Simulation summary

Boltzmann equation in PET-MAD, on a structure that the potential relaxed and DFT didn't gives tetragonal Li2CuVS4 (P-42m) (temperature: 300) a share of the lattice thermal conductivity that is tunnelling between modes at 300 K by the Boltzmann equation in a learned potential of 1.71 %, a share of the heat-carrying phonons' scattering that is by four-phonon collisions at 300 K by the Boltzmann equation in a learned potential of 20.2 %, a free path beyond which half of the heat is carried at 300 K by the Boltzmann equation in a learned potential of 32.5 nm, a lattice thermal conductivity along a at 300 K by the Boltzmann equation in a learned potential of 3.09 W/(m K), a lattice thermal conductivity along b at 300 K by the Boltzmann equation in a learned potential of 3.09 W/(m K) and a lattice thermal conductivity along c at 300 K by the Boltzmann equation in a learned potential of 10.16 W/(m K). DFT (r2SCAN) gives tetragonal ThMgSbN (P4/nmm) a net magnetic moment of 0.00 μB per atom.